When a neutral La vacancy in LaMgNi4 [F-43m] (La-rich) is calculated with r2SCAN (remark: ends as Mg on La's site beside a vacancy of Mg), the formation enthalpy is 1.72 eV.
When a C-for-O substitution in 2H-barium nickel trioxide [P6₃/mmc, No. 194] (in the growth that favours it most) is calculated with r2SCAN with HSE06 band edges, the defect formation energy E^f for a mid-gap Fermi level is 5.12 eV.
When interstitial H in WMoS4 [Amm2] (in the growth that favours it most) is calculated with r2SCAN+rVV10 with HSE06 band edges, the ΔEf(q = +1) with the Fermi energy at the VBM is 1.38 eV, the ΔEf(q = 0) with the Fermi energy at the VBM is 2.34 eV and the ΔEf(q = -1) with the Fermi energy at the VBM is 3.56 eV.
We ran HSE06 on the (101) surface of RbBaTaS4 [Pnma] (ending in 2 S over Rb, from the bulk band edges) and found that its ionization energy is 5.70 eV.
We ran r2SCAN on Cu₅O₂(PO₄)₂ (001) [P1̄, No. 2] (top layer 2 O, then Cu) and found that its azimuthally averaged tensile surface stress is 0.8 N/m.
When Be migration by the interstitial mechanism in SiGe [F-43m] (ordered zinc-blende, charge +2) is calculated with r2SCAN, the energy barrier for three-dimensional migration is 0.08 eV.
When CaLa₅In₃ (101̄1) [P6̄2m, No. 189] (top layer a half-occupied layer of LaIn, then La) is calculated with r2SCAN, the vertical relaxation of surface indium (negative towards the centre of the slab) is -0.47 angstrom and the vertical relaxation of surface lanthanum (negative towards the centre of the slab) is -0.22 angstrom.
When a Tb-for-Cd substitution in CdSiAsP [Cc, No. 9] is calculated with HSE06 (remark: 4f levels left out), the donor level (0/+) above Ev is 1.73 eV and the donor level (0/+) below Ec is 0.09 eV.
We ran r2SCAN with HSE06 band edges on an As vacancy defect in CuAu-ordered GaAlAs₂ [P4̄m2, No. 115] (in the growth that favours it most) (remark: further charges may be stable) and found that its ΔEf(q = +3) with the Fermi energy at the VBM is 1.97 eV, its ΔEf(q = +2) with the Fermi energy at the VBM is 2.12 eV, its ΔEf(q = +1) with the Fermi energy at the VBM is 2.17 eV, its ΔEf(q = 0) with the Fermi energy at the VBM is 3.17 eV, its ΔEf(q = -1) with the Fermi energy at the VBM is 4.31 eV and its ΔEf(q = -2) with the Fermi energy at the VBM is 5.74 eV.
We ran r2SCAN on Ga(SO₄)F (001) [C2/c, No. 15] (top layer a half-occupied layer of Ga, then O, from the bulk band edges) and found that its EA is 4.76 eV.
We ran r2SCAN on BaSn(AsO₄)₂ (100) [C2/m, No. 12] (top layer O, then O, from the bulk band edges) and found that its ionization energy is 9.04 eV.
We ran r2SCAN+rVV10 on the (100) surface of P2S7 [P21/c] (ending in S over S, P, S, S and S) and found that its calculated band gap energy at the crystal face is 2.26 eV.
We ran r2SCAN+rVV10 with HSE06 band edges on Li in an interstitial position in rock-salt strontium monoselenide [Fm3̄m, No. 225] (in the growth that favours it most) and found that its ΔEf(q = +1) with the Fermi energy at the VBM is -1.84 eV and its ΔEf(q = 0) with the Fermi energy at the VBM is 1.18 eV.
When a Li-for-Be substitution in ZnBeSe₂ [I4̄2d, No. 122] is calculated with r2SCAN with HSE06 band edges (remark: further charges may be stable), the acceptor level (-/0) above Ev is 0.23 eV and the acceptor level (-/0) below Ec is 3.38 eV.
When C₃H₄KN₇O (101̄) [P2₁, No. 4] (top layer a half-occupied layer of H, then CN₂, from the bulk band edges) is calculated with HSE06, the EA is 1.56 eV.
We ran r2SCAN+rVV10 on AsSeBr [P2₁/m, No. 11] and found that its calculated bandgap is 1.21 eV.
When Mg on Er's site in ErMoO4F [P21/c] (in the growth that favours it most) is calculated with r2SCAN with HSE06 band edges (remark: further charges may be stable), the ΔEf(q = 0) with the Fermi energy at the VBM is 2.54 eV and the ΔEf(q = -1) with the Fermi energy at the VBM is 4.02 eV.
We ran r2SCAN on a self-trapped hole polaron in Mg₃Al₁₄O₂₄ [Cm, No. 8] and found that its trapping energy is 1.22 eV, its level position above the VBM is 2.59 eV and its lattice deformation energy is 1.37 eV.
When the (010) surface of ZnInGaO4 [Cmcm] (ending in 2 O over ZnGa) is calculated with r2SCAN, the calculated band gap energy at the crystal face is 0.83 eV.
When an In-for-Cd substitution in Cd₃(AsO₄)₂ (cadmium orthoarsenate) [P2₁/c, No. 14] (site 4e at 0.05 0.12 0.16, in the growth that favours it most) is calculated with r2SCAN with HSE06 band edges, the ΔEf(q = +1) with the Fermi energy at the VBM is -2.48 eV and the ΔEf(q = 0) with the Fermi energy at the VBM is 0.99 eV.
We ran r2SCAN with HSE06 band edges on O vacancy in Cs2I4O11 [P21/c] (site 4e at 0.4 0.03 0.61, in equilibrium with the phases into which the crystal would decompose) (remark: further charges may be stable) and found that its ΔEf(q = +2) with the Fermi energy at the VBM is -2.12 eV, its ΔEf(q = +1) with the Fermi energy at the VBM is 0.12 eV and its ΔEf(q = 0) with the Fermi energy at the VBM is 1.68 eV.
We ran r2SCAN on vacancy-assisted diffusion of substitutional Sc on Ti sites in rutile titanium(IV) oxide [P4₂/mnm, No. 136] (q = -5) (remark: The guest and the vacancy have formal charges of one sign, so they may repel, and be kept together only by the definition) and found that its energy barrier for three-dimensional migration is 1.94 eV and its highest saddle-point energy for solute jumps is 1.94 eV.
We ran r2SCAN on a statistically disordered mixed crystal of Co₂Fe₀.₇₅Ta₀.₂₅Ga [Fm3̄m, No. 225] and found that its heat of formation is -0.26 eV atom⁻¹.
When a random alloy of Ge0.625Sn0.375Se [Pnma] is calculated with r2SCAN+rVV10, the heat of formation is -0.31 eV atom⁻¹.